{"formula": "B1 SrSe", "case": "+3% isotropic strain within the (001) plane", "xc": "PET-OMat-S (machine-learned potential)", "isotropic average of the lattice thermal conductivity tensor at 300 K [W/mK]": 7.240, "κ_lat ⊥ c at 300 K [W/mK]": 5.937, "phonon thermal conductivity along the c-axis at 300 K [W/mK]": 9.844, "isotopically pure lattice thermal conductivity κ_pure at 300 K, averaged over x, y and z [W/mK]": 7.480}